crystal & space group & case & theory & remark & result \\
\hline
anatase cell of 16 TiO$_{2}$ units in which lutetium replaces 1 of the titanium atoms and fluorine replaces 1 of the oxygen atoms & - & most favorable arrangement found, cell and ions relaxed, space group Pm, axes referred to ideal anatase, a ≤ b & r2SCAN+rVV10 & not checked against measurements & a-axis length 3.783 Å; lattice parameter b 3.797 Å; cell length c 9.693 Å; formula unit volume V$_{fu}$ 34.80 Å^3 \\
AlN & - & (Hf$_{\mathrm{Al}}$–Hf$_{\mathrm{Al}}$) defect complex, charge 0, spin 1, about Cs symmetry, nucleus: Al with 4 N at 1.88 to 1.91 Å, 3.04 Å from the atom with the most spin & DD-PBE0 on HSE06 geometries & the ground state is unsure; the isotropic part lacks core polarization & a$_{iso}$(²⁷Al) 2.74 MHz; ²⁷Al dipolar hyperfine coupling b (A$_{∥}$ = a$_{iso}$ + 2b) 2.25 MHz \\
polar o-HfO$_{2}$ with 6.25% of the cations replaced by Gd and 1.56% of the O sites left vacant as compensation & - & Hf$_{30}$Gd$_{2}$O$_{63}$ SQS supercell, one configuration, matched to the polar phase's (001) plane at +2% biaxial strain, own lowest-energy orientation & HSE06 on r2SCAN+rVV10 geometries & not checked against measurements & relative energy with respect to the ferroelectric Pca2_1 film -11.9 meV per formula unit \\
alpha-cristobalite SiO$_{2}$ (101) surface carrying 4.9 × 10¹⁴ single silanols/cm² & - & band of the bend of OH bonded to Si (the higher in wavenumber of 2 such; 2 modes per cell) at the reacting site after the step O-SiMe3* + Sn(NMe2)4 → O-Sn(NMe2)3* + SiMe3(NMe2) (earlier: SiMe3(NMe2) binds at O-H and loses NMe2 as HNMe2), cell area 1.6 nm² & GGA-PBEsol & such values missed their lab check in r2SCAN+rVV10; the product may have lower forms & intensity-weighted band centre (harmonic) 1051 cm-1 \\
antiparallel bilayer of MgBr2 on ZrSe2 with its upper layer shifted 5/6 of the cell's long diagonal from AbC CbA stacking & - & strain-matched to a common lattice, stacking letters run upward with anion sites capitalized, AbC AcB falls at 1/3 & r2SCAN+rVV10 & not checked against measurements & energy difference relative to the AbC AcB stacking configuration 40.63 meV per unit cell; distance from the top atomic plane of the lower layer to the bottom atomic plane of the upper layer 3.592 Å; ΔV (top vacuum − bottom vacuum) 99.2 mV \\
hydroxylated wurtzite ZnO(0001), with 5.6 bridging OH per nm² & - & reaction O-Sn(NMe2)3* + H2O → O-Sn(NMe2)2(OH)* + HNMe2 (co-reactant's ligand exchange; following O-H* + Sn(NMe2)4 → O-Sn(NMe2)3* + HNMe2; the grafted Sn is bonded to one O and one OH of the surface), 1.08 nm² cell & transition-state theory on RPBE//r2SCAN+rVV10 & r2SCAN+rVV10 missed its lab check on barriers; a higher saddle may lie on the way; the barrier may be largely the molecule's release from another site; the polar slab has an unscreened field & lg(k/s⁻¹), adsorbed state → TS, at 400 °C 6.9 \\
baddeleyite-type HfO$_{2}$ & - & (Lu$_{\mathrm{Hf}}$–W$_{\mathrm{Hf}}$) defect complex, charge -1, spin 1, about C1 symmetry, nucleus: Hf with 7 O at 2.04 to 2.24 Å, 3.4 Å from the atom with the most spin & HSE & - & ∫(ρ↑ − ρ↓) dV over the atom's Voronoi cell 0.003 electrons; d contribution to the site's PAW-sphere spin magnetisation 0.002 electrons \\
amorphous indium-zinc oxide (2:1 In:Zn) & - & In atom (bonded to 6 O; 3.34 Å from the defect) at an O vacancy (charge 0; the missing O was bonded to 4 In; nearest metals In at 2.0 Å, In at 2.0 Å, In at 2.5 Å, In at 2.6 Å and In at 3.3 Å) & HSE06 on r2SCAN geometries & such values missed their lab check, which had only other elements; a learned potential made the glass; it may ionize in a larger cell; includes a lasting rearrangement of the glass & ¹¹⁵In NQCC (C_Q) 212 MHz \\
[CuF$_{3}$(H$_{2}$O)$_{3}$] (solvent: water) & - & octahedral, spin multiplicity 3 & B3LYP-D4/C-PCM with no outer waters & - & largest harmonic vibrational wave number ν̃ 3796 cm-1 \\
amorphous phase of In-Ga-Zn-O with 3:1:1 cation stoichiometry & - & metal atom (of those within 4 Å) whose 1s level changes most at an O vacancy (charge +2) & LAK ΔSCF on r2SCAN geometries & not checked against measurements; a learned potential made the glass; some sites aren't minima in HSE06; some sites include a lasting rearrangement of the glass & site-to-site variation (1σ) in the In 3d core-level shift across the 23 sites where the atom in question is In 0.29 eV \\
LaCl$_{3}$ in its bulk form & P63/m & etch reaction LaCl3(s) + 2 NH3(g) → LaCl(NH2)2(g) + 2 HCl(g) & ωB97M-V//r2SCAN+rVV10 & only r2SCAN+rVV10 has a lab check's verdict & overall reaction energy per removed atom 6.64 eV \\
orthorhombic GeSe & - & substitutional vanadium on the Ge site & r2SCAN+rVV10 & - & net atomic charge of V from Bader analysis, defect charge state 0 1.19 e; net atomic charge of V from Bader analysis, defect charge state -2 1.10 e \\
gaseous Ni(CNMe) & - & name: (methyl isocyanide)nickel & G0W0@ωB97X-D3(BJ)//ωB97X-D3(BJ) & not checked against measurements & binding energy of occupied level 1, counted from the highest, with levels of like energy grouped 6.0 eV; binding energy of occupied level 2, counted from the highest, with levels of like energy grouped 6.0 eV; binding energy of occupied level 3, counted from the highest, with levels of like energy grouped 6.6 eV; binding energy of occupied level 4, counted from the highest, with levels of like energy grouped 12.2 eV; binding energy of occupied level 5, counted from the highest, with levels of like energy grouped 13.6 eV; binding energy of occupied level 6, counted from the highest, with levels of like energy grouped 16.2 eV \\
Se-for-N substitution at a threefold N bonded to two Si and one Ga, close to the interface between Si$_{3}$N$_{4}$ and the polar faces of Al$_{0.25}$Ga$_{0.75}$N & - & 1.4 Å inside a-Si$_{3}$N$_{4}$, from interface 1, the metal face (0001) of Al$_{0.25}$Ga$_{0.75}$N against Si$_{3}$N$_{4}$ & HISS & one site in one model; shallow levels aren't counted; the carrier is trapped on other atoms nearby & stable defect charge at E$_{F}$ − E$_{V}$ = 0, with E$_{V}$ that of Al$_{0.25}$Ga$_{0.75}$N 1 e; equilibrium charge state with E$_{F}$ at the conduction band edge of Al$_{0.25}$Ga$_{0.75}$N 0.00 e \\
amorphous In-Ga oxide (In:Ga = 2:1) & - & O atom (neighbours Ga at 1.84 Å (which has 4 O), In at 2.08 Å (5 O), In at 2.19 Å (5 O); 2.13 Å from the defect) at an O vacancy (charge +2; the missing O was bonded to 2 In and 1 Ga; nearest metals Ga at 2.0 Å, In at 2.3 Å, In at 2.6 Å, Ga at 2.9 Å and Ga at 3.7 Å) & r²SCAN & such values missed their lab check; a learned potential made the glass & ¹⁷O C_Q 6.11 MHz; quadrupolar asymmetry parameter η$_{Q}$ 0.09 \\
NH$_{2}$/NH-terminated β-Si$_{3}$N$_{4}$(10$\bar{1}$0) (4.5 NH$_{2}$/nm², 4.5 NH/nm²) & - & etch step (*N)3SiF + HF(g) → (*N)2SiF2 + *NH (HF breaking the Si-N back bond), 1.32 nm² surface cell & HSE06-D3(BJ)//r2SCAN+rVV10 with a CCSD(T) cluster correction & not checked against measurements & adsorption energy of the pre-reaction complex (negative if exothermic) -0.89 eV; energy change on forming the product from the separated reactants -0.31 eV \\
single H-for-Rh substitution 0.5 Å deep in Si-terminated RhSi(011) (MnP prototype) & - & b < a < c, H relaxed to the side of the vacancy, includes forming the vacancy & r2SCAN+rVV10 on rescaled rev-vdW-DF2 geometries & the same calculation in rev-vdW-DF2 missed its lab check on pure metals; metastable, as the impurity lies lower away from the site & E$_{sub}$(H_Rh), references ½ H$_{2}$ gas and solid Rh 2.08 eV; seg. energy (ref. like site at depth 3.3 Å, negative favors this site) -0.85 eV \\
hexagonal Re & P6$_{3}$/mmc, hexagonal & freestanding 0.63-nm-thick (10$\bar{1}$1)-oriented thin film, thickness 6 atomic layers, two Re-terminated surfaces, each cut 0.35 Å above the underlying layer, T = 300 K, I ∥ [1$\bar{2}$10] & RPBE on rescaled r2SCAN geometries & not checked against measurements & ballistic electrical conductance per unit transverse length 11.6 G₀/nm; area-normalized ballistic conductance 1.41 ×10¹⁵ S/m²; (G$_{bal}$/A)/(G$_{bal}$/A)_bulk 1.28; σ/σ$_{bulk}$ (same constant τ) 1.05 \\
Au_n (n = 3) on O-precovered Mo(110) (½ ML O in threefold hollows, 2×1 periodicity) & - & adsorbed without reacting with the surface & r2SCAN+rVV10 & this method missed its lab check & E$_{upright}$/heaped − E$_{flat}$ 0.80 eV \\
Nb on Ta's site in amorphous Ta50Si20N30 & - & mean over sites & r²SCAN & not checked against measurements; a learned potential made the glass; sites were chosen for an easy hop of the host's atom & binding energy to a neighboring Ta vacancy (positive = attractive) 0.01 eV; migration energy for exchange with a neighbouring Ta vacancy 1.63 eV; vacancy-hop activation energy relative to Ta self-diffusion (migration barrier difference minus binding energy) -0.15 eV \\
MeOH adsorbed on fluorinated hexagonal La2O3(0001), with 15.0 F per nm² & - & non-dissociative adsorption, θ = 0.83 nm⁻² & r2SCAN+rVV10 & one of several forms of this termination; the surface is metastable, as it has a lower form; a bond of the surface opens & substrate deformation energy E$_{def}$,sub 0.80 eV; adsorbate distortion energy 0.04 eV; interaction energy (E$_{int}$) of the distorted fragments, adsorbate and surface -1.74 eV; nonlocal dispersion component of E$_{ads}$ -0.17 eV; adsorption ΔZPE 0.08 eV; highest normal-mode wavenumber of the adsorbate in the harmonic approximation 3330 cm-1 \\
unsupported 6-cation-layer slab model of the brookite TiO$_{2}$ (010) surface & - & indices for (a, b, c) = (9.2, 5.4, 5.1) Å, 2 HF(ads) per 47 Å² on each side & r2SCAN+rVV10 & not checked against measurements; sensitive to the arrangement of H; the k-mesh can miss a band edge & IP (surface with the higher vacuum level) 8.37 eV; E$_{vac}$ − E$_{VBM}$ at the surface with the lower E$_{vac}$ 7.99 eV; electron affinity (E$_{vac}$ − E$_{C}$), higher-E$_{vac}$ face 5.33 eV; depth of the conduction band minimum below the lower of the two surface vacuum levels 4.94 eV; computed VBM–CBM gap (counting any surface states) 3.04 eV \\
bilayer of GaSe-type Ga2SeTe (Te-Ga-Ga-Se from the bottom) on ZrSe2 in AbC AbbA stacking & - & stacking sequence read from the bottom up, capital letters denote anions, lattice-matched by strain & rev-vdW-DF2 with spin-orbit coupling & not checked against measurements; rough, as the gap is nearly or fully closed & valence-band maximum (VBM) at Γ vs. vacuum above the slab -5.009 eV; proportion of the valence-band-edge state localised in layer 1 from the bottom 1 %; proportion of the valence-band-edge state localised in layer 2 from the bottom 99 %; conduction band minimum at M relative to the top vacuum level -5.297 eV; CBM weight on layer 1 from the bottom 98 %; CBM weight on layer 2 from the bottom 2 % \\
amorphous indium-gallium oxide (1:1 In:Ga) & - & O atom (bonded to 2 In and 1 Ga; 2.93 Å from the defect) at interstitial H (charge +1; as a hydroxyl; nearest metals Ga at 2.3 Å, Ga at 2.4 Å, Ga at 2.7 Å, Ga at 2.8 Å and In at 2.9 Å) & HSE06 on r2SCAN geometries & such values missed their lab check; a learned potential made the glass & ¹⁷O C_Q 6.02 MHz \\